Simulation summary

reaction Ti(N(CH3)2)2Cl2* + Al* → Ti(N(CH3)2)2Cl* + AlCl* on Al-terminated Al3Ti(110) by r2SCAN+rVV10//rev-vdW-DF2 (remark: this method puts whole depositions too far uphill) -> reaction energy (each species adsorbed separately) -0.19 eV
AlN(0001) with every outermost Al atom capped, 75% by NH2 and 25% by NH3, reaction N-H* + MoCp2H2 → N-MoH(C5H5)2* + H2 (MoCp2H2 = bis(cyclopentadienyl)dihydridomolybdenum), at a gas pressure of 10 Pa, in a 1.00 nm² simulation cell by transition-state theory on HSE06-D3(BJ)//r2SCAN+rVV10 (remark: r2SCAN+rVV10 missed its lab check on sticking probabilities; a higher saddle may lie on the way; an upper limit; the polar slab has an unscreened field; with estimated vibrations) -> log10 of the rate constant of the reaction from the adsorbed state in s⁻¹ (250 °C) -23.6
single Ru adatom on the Cu_0.75Mn_0.25 top layer of Cu(111) by transition-state theory on RPBE with PBEsol's prefactor (remark: not checked against measurements; the program warned about an electronic state; functionals disagree on its spin; the added element's arrangement is assumed) -> rate per path of hopping in the easiest direction (25 °C) 1.2e+09 s⁻¹, rate per path of hopping in the easiest direction (100 °C) 5.2e+09 s⁻¹, rate per path of hopping in the easiest direction (250 °C) 2.8e+10 s⁻¹, rate per path of hopping in the easiest direction (400 °C) 7.1e+10 s⁻¹
rutile TiO2, H_i-H_i pair, charge 0, spin 1, about C1 symmetry, nucleus: H with 1 O at 0.98 Å, part of the defect, 3.69 Å from the atom with the most spin by r2SCAN on HSE06 geometries -> isotropic ¹H hyperfine coupling a 0.01 MHz, axial ¹H hyperfine coupling b (A∥ = a + 2b) 0.44 MHz, net spin on the atom (in its Voronoi cell) 0.000 electrons
gas-phase reaction InHMe2 → InHMe + Me by a collision-limit estimate on PBE0-D3(BJ) (remark: not checked against measurements) -> log10 of an upper bound on the high-pressure rate constant in s⁻¹ (200 °C) -10.6, log10 of an upper bound on the high-pressure rate constant in s⁻¹ (300 °C) -5.6, log10 of an upper bound on the high-pressure rate constant in s⁻¹ (400 °C) -2.1
Si-I, Zn_Si-C_Si pair, charge -1, spin 1/2, about Cs symmetry, nucleus: Si with 4 Si at 2.36 to 2.37 Å, 3.88 Å from the atom with the most spin, mean of 2 alike by DFT-HSE06 (remark: the isotropic part lacks core polarization) -> isotropic ²⁹Si hyperfine coupling a -7.84 MHz, axial ²⁹Si hyperfine coupling b (A∥ = a + 2b) -2.37 MHz
borophosphosilicate glass with three B and two P to 14 Si (modelled as Si28B6P4O75), reaction Si-O + H2 → Si-H + H-O of one molecule with one Si-O bond, at one 1.61 Å bond picked for a low transition state, with the attacked Si bonded to 4 O, and the leaving O to 2 Si at an angle of 149° to the bond by r2SCAN+rVV10 (remark: not checked against measurements; the glass is a bond-switching model) -> energy of the molecule beside the bond before it reacts (relative to the free gas and the empty glass) 0.12 eV
monoclinic InGaZnO4 in P2/m, Zn_Ga-N_O pair, Ga and Zn ordered in rows, charge +1, spin 1/2, on the O site with 2 Ga and 2 Zn at a mean 1.99 Å, about Cs symmetry, nucleus: O with 1 N at 1.35 Å and 1 In at 2.14 Å, 1.35 Å from the atom with the most spin by DFT-HSE06 (remark: this charge is never the stable one) -> net p spin on the atom (in its PAW sphere) 0.276 electrons